Calculated properties

We ran LAK on r2SCAN geometries on an O atom (bonded to 1 In and 3 Zn at 1.99 to 2.13 Å) in InGaZnO₄ quenched into the amorphous state at 3 K ps⁻¹ (defect-free, quenched sample 7) (remark: such values missed their lab check; a learned potential made the glass) and found that its nuclear quadrupole coupling constant C_Q of ¹⁷O is 2.36 MHz.